First-principles data

Task: estimate the G0W0 with spin-orbit coupling result for Mg6AsPN2 (Imm2, No. 44).
Answer: calculated band gap 2.72 eV

Q: What does DFT (r2SCAN) give for WNb2C3 (P-62m, No. 189)?
A: The volume is 11.2 Å³ per atom.

Task: estimate the DFT (r2SCAN) result for La2O3 (P6_3mc, No. 186).
Answer: density 6.49 g/cm³ and cohesive energy 6.83 eV/atom
Experimentally, La2O3 (P-3m1) has a density of 6.51 g/cm³ (theoretical full density) and a cohesive energy of 7.052 eV per atom (heats of formation).

Q: What does r2SCAN+rVV10 give for Hf4Be4PbTe4 (C2/m, No. 12)?
A: The formation energy is -0.51 eV per atom.

Q: What does r2SCAN+rVV10 give for RbNaInAlF6 (F-43m)?
A: The net magnetic moment is 0.00 μB per atom.

Q: What does DFT (r2SCAN) give for the Al4Ag(10-17) surface (R-3m, No. 166)?
A: The surface energy is 0.94 J/m².

Q: What does hybrid DFT (HSE06) give for Al3H4F5 (C2/c, No. 15)?
A: The calculated band gap is 3.81 eV.

Task: estimate the r2SCAN+rVV10 result for a neutral tellurium monovacancy (V_Te) in In2Ca2As2Te (P6_3/mmc, No. 194).
Answer: change of the net moment by a vacancy 0.00 μB

Q: What does a learned potential, on slabs that it relaxed and DFT didn't give for Ga3Fe10Sb4 (P6_3/m, No. 176)?
A: The mean surface energy of the equilibrium shape, from slabs that a learned potential relaxed and DFT didn't is 1.44 J/m², the share of the equilibrium shape on its main form of face, from slabs that a learned potential relaxed and DFT didn't is 53 %, the flatness of the equilibrium shape, from slabs that a learned potential relaxed and DFT didn't is 1, the elongation of the equilibrium shape, from slabs that a learned potential relaxed and DFT didn't is 1.16 and the sphericity of the equilibrium shape, from slabs that a learned potential relaxed and DFT didn't is 0.94.

Task: estimate the r2SCAN+rVV10 result for Se2S7 (P3_1, No. 144).
Answer: energy above competing phases 38 meV/atom

Q: What does hybrid DFT (HSE06) give for Bi2Mg5Te2 (P4_2/nmc, No. 137)?
A: The calculated band gap is 1.21 eV.

Q: What does r2SCAN+rVV10 give for BeBa5B2N6 (P4/mmm, No. 123)?
A: The formation energy is -1.13 eV per atom.